AM05 gives ordered Mg0.5Zn0.5O (P3m1, trigonal) an atomic volume of 11.9 Å3/atom.
PET-OMAD-S (machine-learned potential) gives In4Ga2N3As3 (Pmm2, orthorhombic) an atomic volume of 19.5 Å3/atom.